{"compound": "F-substituted Cl:Si(100)-(2×1) (5.1 F/nm² replacing Cl, originally one Cl per dimer atom)", "system": "recoil ejection of SiF from the surface, kick along the outward normal to the group SiF as a whole, which has 3 Si-Si bonds to the surface and whose Si lies 1.93 Å below the highest atom, 1.18 nm² cell at 0 K, one trajectory after a recoil of 8.482 eV", "method": "r2SCAN molecular dynamics", "pull-back force on SiF at 103.2 fs [eV/Å]": 0.63, "pull-back force on SiF at 126.07 fs [eV/Å]": 0.40, "pull-back force on SiF at 155.49 fs [eV/Å]": 0.15}
{"compound": "F dopant at the O site of amorphous Ga-Zn-O with cation ratio Ga:Zn = 1:2", "system": "at an O site originally bonded to Zn at 1.90 Å, Zn at 1.92 Å, Zn at 1.95 Å, Zn at 2.04 Å, Fermi level at the conduction band minimum, against ½F2 and ½O2", "method": "HISS", "remark": "a learned potential made the glass; not checked against measurements; one site in one model", "formation energy of the defect in the +1 charge state [eV]": -0.37}
{"compound": "iridium", "space_group": "Fm-3m", "system": "(111) coherent twin boundary", "method": "PBEsol on r2SCAN geometries", "remark": "not checked against measurements", "fault energy per unit area [mJ/m²]": 181}
{"compound": "amorphous WO3 with an OH density of 4.1 nm⁻², as a model of native W oxide", "system": "reaction Ru(cymene)(chd) → Ru(cymene)* + chd (Ru(cymene)(chd) = (1,3-cyclohexadiene)(p-cymene)ruthenium), 1.46 nm² cell", "method": "r2SCAN+rVV10", "remark": "this method missed its lab check on barriers; a lower path may exist; an electron probably moves on adsorption; from a constrained structure, not a true saddle; one patch of a glass that a learned potential made; the adsorbed molecule is an ion", "activation energy from the adsorbed state [eV]": 2.02}
{"compound": "B1 ZrN (001)–FCC Cu (111) contact", "system": "listed from the bottom up, matched at 8:15 surface cells, strained by up to 1.3%, close-packed rows parallel", "method": "PBEsol + Landauer transport", "remark": "the same calculation in r2SCAN missed its lab check on sharp joins of pure metals; an idealized interface", "resistance-area product [fΩ m²]": 1.82, "average reflection probability for electrons incident from the lower ZrN [%]": 64.9, "⟨R⟩ for electrons impinging from the top Cu lead [%]": 67.5, "Landauer–Büttiker conductance per unit area [×10¹⁵ S/m²]": 0.3631}
{"compound": "isolated slab with 6 metal-atom layers built from bulk P42/nmc Hf0.5Zr0.5O2 in the (001) orientation", "system": "indexed on a 3.6 × 3.6 × 5.2 Å cell, Hf and Zr in alternate planes, with 1 NH3 taken up on each face per 26 Å² cell", "method": "LDA on r2SCAN+rVV10 geometries", "remark": "not checked against measurements; the film left that phase as it relaxed, and what it became depends on the search; sensitive to the arrangement of H", "magnitude of the vacuum-level offset between the two faces [eV]": 0.00}
{"compound": "electron-induced dipolar dissociation of gaseous HfCl(NH2)3 into HfCl(NH2)2⁺ and NH2⁻", "method": "B2GP-PLYP-D3(BJ)//ωB97X-D3(BJ)", "remark": "not checked against measurements", "thermochemical threshold at 0 K [eV]": 10.41}
{"compound": "bare W(110)", "system": "Mo(CO)6 adsorbed on a full inhibitor layer of CF3COOH (bound by CF3COOH → C2OF3* + O* + ½ H2; 3.4 per nm²), less one molecule per cell,, 1.48 nm² cell", "method": "transition-state theory on r2SCAN+rVV10", "remark": "not checked against measurements; the adsorbed precursor has a lower state, perhaps behind a barrier; with estimated vibrations", "Arrhenius E_a for molecular desorption at 250 °C [eV]": 1.50, "lg(A/s⁻¹) for desorption of the undissociated molecule, T = 250 °C": 19.5, "log10(k_des/s⁻¹) for molecular desorption at 150 °C": 1.6, "log10(k_des/s⁻¹) for molecular desorption at 250 °C": 5.1, "log10(k_des/s⁻¹) for molecular desorption at 350 °C": 7.4}
{"compound": "CH4/m-HfO2(-111) (clean surface)", "system": "coverage 0.76 per nm², intact", "method": "r2SCAN+rVV10", "E_slab+ads − E_slab − E_ads,free [eV]": -0.31}
{"compound": "amorphous phase of In-Ga-Zn-O with 1:2:1 cation stoichiometry", "system": "O atom (neighbours Ga at 1.86 Å (which has 4 O), Ga at 1.91 Å (4 O), In at 2.14 Å (5 O)), defect-free, quenched sample 4, 1 eV broadening, energy scale calibrated to ZnO's measured peak", "method": "LAK with a full core hole on r2SCAN geometries", "remark": "such values missed their lab check; a learned potential made the glass", "O K-edge absorption onset at a cross section of 0.25 Mb [eV]": 532.35, "E_centroid (O K-edge XAS, 528–548 eV) [eV]": 538.47, "energy position of peak 1 of 4 in the O K-edge X-ray absorption near-edge structure [eV]": 534.0, "O K-edge XAS peak position (peak 2 of 4) [eV]": 536.9, "O K-edge photoabsorption peak location (no. 3 of 4) [eV]": 539.5, "photon energy of the 4th of 4 absorption maxima at the oxygen K edge [eV]": 545.8}
{"compound": "InGaZnO4 in the amorphous state", "system": "O atom (neighbours Ga at 1.88 Å (which has 4 O), Zn at 1.94 Å (4 O), In at 2.09 Å (4 O), Zn at 2.44 Å (5 O); 3.27 Å from the defect) at interstitial H (charge -1; as H on metal; nearest metals In at 1.8 Å, In at 2.0 Å, Ga at 2.7 Å, Zn at 2.7 Å and Zn at 3.0 Å)", "method": "LAK on r2SCAN geometries", "remark": "such values missed their lab check; a learned potential made the glass; usually not the lowest form at this charge; includes a lasting rearrangement of the glass", "¹⁷O quadrupole coupling C_Q (eQV_zz/h) [MHz]": 4.56, "electric field gradient asymmetry parameter": 0.12}
{"compound": "H(ads) on Mo(110) predosed with Cl to 7.1 atoms per nm²", "system": "1.12 nm² cell", "method": "RPBE//rev-vdW-DF2", "remark": "the same calculation in rev-vdW-DF2 missed its lab check on clean surfaces", "ΔE_f (vs. H2(g)) [eV]": -0.10, "change in E_ads with respect to the pristine surface (positive = less strongly bound) [eV]": 0.48}
{"compound": "sinoite (disilicon dinitride oxide)", "system": "B(Si) defect, charge +1, spin 1, about C1 symmetry, nucleus: B with 1 O at 1.42 Å and 3 N at 1.53 to 1.65 Å, part of the defect, 1.63 Å from the atom with the most spin", "method": "HSE06", "remark": "in a test radical the isotropic part was over 25% off the all-electron value", "A(¹¹B) principal value (smallest in magnitude) [MHz]": -14.0, "boron-11 HFC principal value (second largest in magnitude) [MHz]": -16.1, "largest-magnitude principal value of the ¹¹B hyperfine tensor [MHz]": -17.1, "core polarisation term of the ¹¹B isotropic HFCC [MHz]": 1.80}
{"compound": "nickel monoaluminide", "space_group": "Pm-3m", "system": "[001](110) slip, under 3% tensile strain along the plane's normal, counting the work against that constant stress", "method": "r2SCAN", "remark": "not checked against measurements", "unstable stacking fault energy γ_usf with in-plane relaxation also allowed [mJ/m²]": 670, "u_max/u_slip on the γ-line, relaxed both normal to the plane and sideways": 0.3}
{"compound": "fivefold site of ScF3(100)", "system": "reaction Sc* + 3 F* + Si(CH3)3(OCH3)(g) → Sc vacancy + ScF2(OCH3)(g) + SiF(CH3)3(g) at a top Sc atom (originally bonded to 5 F), 1.62 nm² cell", "method": "r2SCAN+rVV10", "remark": "this method missed its lab check on which materials etch; the vacancy's form may be peculiar to r2SCAN+rVV10", "net reaction energy per atom removed [eV]": 5.36}
{"compound": "reaction Ru(CH2CHCHCH2)(PhEt)* → Ru(CH2CHCHCH)(PhEt)* + H* on Ru(10-15)", "system": "PhEt: ethylbenzene", "method": "harmonic transition-state theory on rev-vdW-DF2", "remark": "this method missed its lab check on barriers", "log10(k_1/s⁻¹), forward step, T = 200 °C": 6.5, "log10(k_1/s⁻¹), forward step, T = 300 °C": 7.5, "log10(k_1/s⁻¹), forward step, T = 400 °C": 8.2, "300 °C reverse rate constant per site at unit coverages, log10(k/s⁻¹)": -6.6, "log₁₀ of the surface reaction probability per collision from the gas phase at 300 °C": 0.0}
{"compound": "LaCu2Si2", "space_group": "I4/mmm", "system": "r2SCAN structure", "method": "HSE06", "resistivity–mean free path product for transport along a, constant-λ approximation [×10⁻¹⁶ Ω m²]": 16.3, "(ρ₀λ)_c, constant mean free path [×10⁻¹⁶ Ω m²]": 13.5, "ρ·λ (constant-MFP model, with ρ taken as 3/Tr σ) [×10⁻¹⁶ Ω m²]": 15.2}
{"compound": "amorphous Si3N4 with 4.3 NH2 and 4.3 NH per nm²", "system": "reaction N-H* + WCl5 → N-WCl4* + HCl, 1.16 nm² cell", "method": "HSE06-D3(BJ)//r2SCAN+rVV10", "remark": "r2SCAN+rVV10 missed its lab check on barriers; includes a surface proton's move; its edge-sharing tetrahedra may be unusually reactive; one patch of a glass that a learned potential made; other bonds change too; the slab has a lower form", "activation energy from the adsorbed state [eV]": 0.84}
{"compound": "reaction ring-C6* → chain-C6* on Al-terminated θ-CuAl2(001)", "system": "chain-C6: a chain of bare carbon atoms, ring-C6: a ring of bare carbon atoms", "method": "rev-vdW-DF2", "breaking C–C bond length in the transition state [angstrom]": 2.52, "TS imaginary mode frequency with a frozen slab (absolute value) [1/cm]": 174, "ZPVE correction to the forward barrier height [eV]": -0.10}
{"compound": "amorphous indium-zinc oxide (1:5 In:Zn)", "system": "13 O atoms (those within 4 Å of the defect) at an O vacancy (charge +2; the missing O was bonded to 4 Zn; nearest metals Zn at 1.7 Å, Zn at 2.1 Å, Zn at 2.9 Å, Zn at 2.9 Å and Zn at 3.0 Å)", "method": "r2SCAN", "remark": "not checked against measurements; a learned potential made the glass; without the cell's charged background, about 0.2 eV higher per unit of positive charge", "average initial-state O 1s BE shift vs. the same atoms in the defect-free cell [eV]": -0.02}
{"compound": "polar orthorhombic (Pca21) Hf0.5Zr0.5O2 with Ti on 6.25% of the cation sites", "system": "(111) film at -2% biaxial strain, one quasi-random Hf15Zr15Ti2O64 cell", "method": "r2SCAN+rVV10", "average dynamical charge of Ti, Born (transverse) [e]": 5.19, "average dynamical charge of Hf, Born (transverse) [e]": 5.27, "average dynamical charge of Zr, Born (transverse) [e]": 5.36, "average dynamical charge of O, Born (transverse) [e]": -2.65}
{"compound": "amorphous phase of In-Ga-Zn-O with 10:1:1 cation stoichiometry", "system": "O atom (bonded to 2 In, 1 Ga and 1 Zn; 2.78 Å from the defect) at an O vacancy holding two H (charge +2; as one H on metal and a hydroxyl; the missing O was bonded to 3 In and 1 Zn; nearest metals In at 1.9 Å, In at 2.3 Å, Zn at 2.6 Å, In at 2.8 Å and In at 3.4 Å)", "method": "r2SCAN", "remark": "such values missed their lab check; a learned potential made the glass", "¹⁷O quadrupole coupling C_Q (eQV_zz/h) [MHz]": -3.16, "electric field gradient asymmetry parameter": 0.82}
{"compound": "θ-alumina", "system": "H(i) defect, charge 0, spin 1/2, about Cs symmetry, nucleus: Al with 6 O at 1.83 to 2.01 Å, 4.29 Å from the atom with the most spin", "method": "DD-PBE0 on HSE06 geometries", "remark": "this charge is never the stable one; the isotropic part lacks core polarization", "²⁷Al isotropic hyperfine coupling constant [MHz]": 17.3, "axial part b of the aluminum-27 hyperfine interaction (A∥ = A_iso + 2b) [MHz]": 1.40}
{"compound": "MFM capacitor at 0 V (ferroelectric: tetragonal P4mm PbTiO3 (001), both electrodes: V (001))", "system": "17 cation planes thick, ending in TiO2, bcc V strained to fit the film, abrupt single-domain model", "method": "PBEsol with a finer k-mesh on r2SCAN+rVV10 geometries", "remark": "the same calculation in r2SCAN+rVV10 missed its lab check; the electrode is strained by up to 7.9%; sensitive to the k-mesh; carriers spilled into the film in r2SCAN+rVV10, so barriers and fields reflect a pinned band edge, not the interface; includes any change in the interface's bonding", "electron barrier change ΔΦ_n upon polarization switching (away from the electrode minus toward it) [eV]": 0.45}
{"compound": "gaseous RuCl3Br", "system": "name: bromotrichlororuthenium", "method": "ωB97M-V without VV10//ωB97X-D3(BJ)", "remark": "not checked against measurements; a ground state's spin is unsure", "α_iso (static, electronic) [Å³]": 16.8}
{"compound": "low quartz (silica)", "system": "(F(i)–Ge(Si)) defect complex, charge 0, spin 1/2, about C1 symmetry", "method": "PBEsol on HSE06 geometries", "remark": "HSE06, which gave the structure, may spread the hole too far", "net spin magnetization summed over all F sites [electrons]": 0.27, "net spin magnetization summed over all Ge sites [electrons]": -0.01, "net spin magnetization summed over all O sites [electrons]": 0.74, "net spin magnetization summed over all Si sites [electrons]": 0.00}
{"compound": "antipolar orthorhombic (Pbca) ZrO2 with Ba on 3.12% of the cation sites and compensating vacancies on 1.56% of the O sites", "system": "clamped to the polar phase's (111) plane at +3% biaxial strain, in its own lowest orientation, one quasi-random Zr31BaO63 cell", "method": "r2SCAN", "remark": "not checked against measurements", "pseudocubic lattice parameter, shortest axis [angstrom]": 5.139, "intermediate pseudo-cubic cell parameter [angstrom]": 5.187, "longest pseudocubic axis [angstrom]": 5.360}
{"compound": "Li2CdPb", "space_group": "Fm-3m", "method": "PBEsol + Boltzmann transport with electron-phonon scattering", "remark": "the same calculation in r2SCAN missed its lab check on Hall coefficients for a constant mean free path; may not be converged", "low-field Hall coefficient R_0 at T = 295 K [×10⁻¹⁰ m³/C]": 0.122, "Hall mobility limited by electron-phonon scattering at T = 295 K [cm² V⁻¹ s⁻¹]": 0.80}
{"compound": "SiO2 on Si(001) (model 4)", "system": "O atom (bonded to 2 Si at 1.64 Å with an angle of 130°; 3.6 Å from the defect's centre; 1.2 Å into the amorphous SiO2 from the interface) at a Si dangling bond (backed by three Si, a model of the Pb1 centre) (charge 0; spin moment 1 μB; 0.8 Å into the Si from the interface) in a stack", "method": "PBEsol ΔSCF on HSE06 geometries", "remark": "atoms' shifts narrowly missed their lab check; one small model of the interface", "initial-state component of the O 1s binding-energy shift, referenced to the average peak position inside the pristine a-SiO2 [eV]": 0.09, "final-state contribution to the O 1s core-level shift relative to the mean line inside defect-free amorphous SiO2 [eV]": -0.77}
{"compound": "an O vacancy in amorphous In-Ga-Zn oxide (In:Ga:Zn = 2:1:1)", "system": "171-atom sample no. 8", "method": "HISS + transition-state theory with r2SCAN prefactors", "remark": "a learned potential made the glass; not checked against measurements", "log₁₀ D_eff (cm² s⁻¹) at 100 °C, accounting for trapping in charge state 0, with the Fermi level at the conduction-band minimum": -23.7, "log₁₀ D_eff (cm² s⁻¹) at 200 °C, accounting for trapping in charge state 0, with the Fermi level at the conduction-band minimum": -19.1, "log₁₀ D_eff (cm² s⁻¹) at 300 °C, accounting for trapping in charge state 0, with the Fermi level at the conduction-band minimum": -16.1}
{"compound": "rhenium", "space_group": "P63/mmc", "system": "bound vacancy–hydrogen pair, H next to 3 Re", "method": "r2SCAN+rVV10 on rescaled r2SCAN geometries", "binding energy of interstitial hydrogen to the vacancy excluding ZPE (positive for attraction) [eV]": 0.42, "trapping energy of interstitial hydrogen at the vacancy (positive if trapping is favourable, including r2SCAN zero-point energy) [eV]": 0.39}
{"compound": "reactant complex of the gas-phase oxidative addition Rh(MeCp) + H2O → RhH(MeCp)(OH)", "system": "triplet", "method": "ωB97M-V//ωB97X-D3(BJ)", "remark": "not checked against measurements", "ΔH_298 with respect to the isolated reactants [kJ mol⁻¹]": -54.6}